First-principles data

BiSrSbO$_6$ (P312)
functional: GGA-PBEsol
longitudinal speed of sound in a polycrystal: 4.772 km/s
transverse speed of sound in a polycrystal: 2.561 km/s
elastic Debye temperature: 343.5 K

antifluorite dilithium oxide, (111) surface plane, 13.4 Å film
functional: PBEsol+D3
remark: doubtful: it includes the strain energy of another functional's geometry
surface energy: 1.0 J/m2

NiCoAs$_2$ (P$\bar{3}$m1), (11$\bar{2}$0) surface plane, 7.2 Å film
functional: LDA
work function: 5.2 eV

lithium aluminum tetrafluoride (LiAlF$_4$) (P$\bar{4}$3m), (110) surface plane, 8.8 Å film
functional: GGA-PBEsol
electron affinity: 3.0 eV